crystal & space group & theory & remark & result & observed \\
\hline
Gd$_2$BiO$_2$ (001) deposited on ZnAl$_2$Te$_4$ (100) & - & r2SCAN+rVV10 & this method failed a lab check: work of separation & ideal work of separation 1.58 J m⁻² & - \\
MgGeAs$_2$ (110)/AgAlSe$_2$ (110) junction & - & r2SCAN+rVV10 with HSE06 band edges & - & valence band step from AgAlSe$_2$ to MgGeAs$_2$ 0.791 eV; conduction band step from AgAlSe$_2$ to MgGeAs$_2$ -0.00828 eV & - \\
Bi$_{12}$GeO$_{20}$ (100) deposited on trigonal SiO$_2$ (10$\bar{1}$1), lattice match 2 & - & r2SCAN+rVV10 & - & shortest nearest-neighbor distance across the interface 1.59 Å & - \\
W$_2$C (101)/Y$_2$SiO$_5$ (10$\bar{1}$) contact & - & r2SCAN+rVV10 with HSE06 band edges & this method failed a lab check: a barrier's change between two metals on one substrate & Schottky barrier Φ$_n$ 2.06 eV; Schottky barrier Φ$_p$ 4.50 eV & - \\
LaInO$_3$ (010) covered by Cu (001) & - & r2SCAN+rVV10 & - & equilibrium interface separation d$_{eq}$ 1.56 Å & - \\
Zn$_x$Cd$_{1-x}$Te (x = 0.125)/Hg$_x$Mg$_{1-x}$Te (x = 0.5625) interface on a (001) Zn$_{0.25}$Cd$_{0.75}$Te substrate & - & HSE06 with spin–orbit coupling & - & conduction band step from Zn$_{0.125}$Cd$_{0.875}$Te to Hg$_{0.5625}$Mg$_{0.4375}$Te -0.323 eV; valence band step from Hg$_{0.5625}$Mg$_{0.4375}$Te to Zn$_{0.125}$Cd$_{0.875}$Te 0.00179 eV; computed band gap E$_g$ of Zn$_{0.125}$Cd$_{0.875}$Te 1.30 eV; computed band gap E$_g$ of Hg$_{0.5625}$Mg$_{0.4375}$Te 0.982 eV & - \\
TiGe$_2$ (010) deposited on Zr$_3$Al$_3$C$_5$ (0001) & - & r2SCAN+rVV10 & - & ideal work of separation 2.05 J m⁻²; shortest nearest-neighbor distance across the interface 2.43 Å; contact potential difference V$_{CPD}$ 1.88 eV & - \\
Nb$_2$AlC (0001)/GaP (110) contact & - & r2SCAN+rVV10 with HSE06 band edges & this method failed a lab check: a barrier's change between two metals on one substrate & Schottky barrier Φ$_n$ 1.00 eV; Schottky barrier Φ$_p$ 1.21 eV & - \\
TiS$_2$ (0001) deposited on CaMg$_2$As$_2$ (0001) & - & r2SCAN+rVV10 & - & ideal work of separation 0.778 J m⁻²; shortest nearest-neighbor distance across the interface 2.48 Å; interfacial dipole energy 1.97 eV & - \\
alpha-CsSO2F & Pnma & r2SCAN+rVV10 & - & magnetic moment 0.00 Bohr magnetons per atom & - \\
monoclinic Pb$_2$O$_3$ & P2$_1$/c & r2SCAN & - & density 9.82 g/cm³; ΔE vs. competing phases 9 meV atom⁻¹; cohesive energy 3.93 eV per atom & density 10.05 g/cm³ (298 K) \\
Pnma Ni2Si(001) on P4/nmm LiOH(001) & - & r2SCAN+rVV10 with HSE06 band edges & this method failed a lab check: a barrier's change between two metals on one substrate & Schottky barrier Φ$_n$ 2.12 eV; Schottky barrier Φ$_p$ 4.07 eV & - \\
ZnGa$_2$Se$_4$ (100) deposited on Ge (100) & - & r2SCAN+rVV10 & - & ideal work of separation 1.02 J m⁻²; shortest nearest-neighbor distance across the interface 2.38 Å; interfacial dipole energy 1.06 eV & - \\
Ca$_2$V$_2$O$_7$ (100)/rhombohedral Al$_2$O$_3$ (01$\bar{1}$2) junction & - & r2SCAN+rVV10 with HSE06 band edges & - & valence band step from Al$_2$O$_3$ to Ca$_2$V$_2$O$_7$ -0.0152 eV; conduction band step from Al$_2$O$_3$ to Ca$_2$V$_2$O$_7$ -3.70 eV & - \\
ZnTiO$_3$ (10$\bar{1}$4) deposited on BaSnO$_3$ (110) & - & r2SCAN+rVV10 & - & ideal work of separation 1.78 J m⁻²; shortest nearest-neighbor distance across the interface 1.81 Å; interfacial dipole energy 0.425 eV & - \\
1L-arsenene contacted by Ag (111) & - & r2SCAN+rVV10 & - & W$_{ad}$ (unrelaxed) 0.817 J m⁻²; interfacial separation d$_{int}$ 2.58 Å; contact work function 4.56 eV; change in vacuum level upon adsorption of the 2D material -0.425 eV & - \\
Mg (0001) deposited on Ta$_5$B$_6$ (010) & - & r2SCAN+rVV10 & - & shortest nearest-neighbor distance across the interface 2.26 Å & - \\
Ia-3 Y2O3(110) on P3121 Te(10-10) & - & r2SCAN+rVV10 with HSE06 band edges & - & valence band step from Te to Y$_2$O$_3$ -2.52 eV; conduction band step from Te to Y$_2$O$_3$ 2.75 eV & - \\
Sc$_4$C$_3$ (100) deposited on YN (100) & - & r2SCAN+rVV10 & - & ideal work of separation 1.54 J m⁻²; shortest nearest-neighbor distance across the interface 2.15 Å; interfacial dipole energy -0.267 eV & - \\
VIr$_3$ (111) deposited on Nb$_2$O$_5$ (100) & - & r2SCAN+rVV10 & - & shortest nearest-neighbor distance across the interface 1.87 Å; interfacial dipole energy -0.201 eV & - \\
NiSb (10$\bar{1}$1) deposited on WN (10$\bar{1}$0) & - & r2SCAN+rVV10 & - & ideal work of separation 1.74 J m⁻²; shortest nearest-neighbor distance across the interface 1.94 Å; contact potential difference V$_{CPD}$ -0.594 eV & - \\
BiClTe on TiNBr & - & r2SCAN+rVV10 with HSE06 band edges & - & conduction band step from TiNBr to BiClTe 0.914 eV & - \\
P63mc ZnS(10-10) [4H polytype] on Fdd2 Au2O3(100) & - & r2SCAN+rVV10 & - & ideal work of separation 1.55 J m⁻²; shortest nearest-neighbor distance across the interface 1.92 Å; interfacial dipole energy -0.662 eV & - \\
WC (10$\bar{1}$0) deposited on GaSb (100) & - & r2SCAN+rVV10 & - & shortest nearest-neighbor distance across the interface 2.19 Å & - \\
cubic AuZnAl & F$\bar{4}$3m & r2SCAN & - & formation energy -0.31 eV per atom & - \\
TiN (100)/cubic HfO$_2$ (111) contact & - & r2SCAN+rVV10 with HSE06 band edges & this method failed a lab check: a barrier's change between two metals on one substrate & Schottky barrier Φ$_n$ 0.615 eV; Schottky barrier Φ$_p$ 4.82 eV & TiN on HfO2: Schottky barrier for electrons 2.55 eV (film, thick HfO2 on thin SiO2, zero-field extrapolation, internal photoemission); TiN on HfO2 (monoclinic): Schottky barrier for holes 3.7 eV (film, insulator valence band maximum below TiN Fermi level, synchrotron valence band photoemission) \\
Sn (100) deposited on Sc$_3$InN (110) & - & r2SCAN+rVV10 & - & ideal work of separation 1.86 J m⁻²; shortest nearest-neighbor distance across the interface 2.86 Å; contact potential difference V$_{CPD}$ 1.19 eV & - \\
V$_3$B$_2$ (100) deposited on Nd$_2$O$_2$Te (103) & - & r2SCAN+rVV10 & - & shortest nearest-neighbor distance across the interface 1.93 Å; interfacial dipole energy 0.655 eV & - \\
Fm-3m Ag(111) on Pnma InSbS3(001) & - & r2SCAN+rVV10 & this method failed a lab check: work of separation & ideal work of separation 0.594 J m⁻² & - \\
PdSi (111) deposited on LaSb (100) & - & r2SCAN+rVV10 & - & ideal work of separation 1.63 J m⁻²; shortest nearest-neighbor distance across the interface 2.67 Å; contact potential difference V$_{CPD}$ 0.617 eV & - \\
RbO (011)/SiC$_2$N$_4$ (111) junction & - & r2SCAN+rVV10 with HSE06 band edges & - & valence band step from SiC$_2$N$_4$ to RbO 1.75 eV; conduction band step from SiC$_2$N$_4$ to RbO -0.319 eV & - \\
LaAlO$_3$ (11$\bar{2}$0) covered by Ru (0001) & - & r2SCAN+rVV10 & this method failed a lab check: a work of adhesion's change between two substrates & ideal work of separation 1.47 J m⁻²; work of adhesion (capped at twice the metal surface energy) 1.47 J m⁻²; wetting angle 123 ° & - \\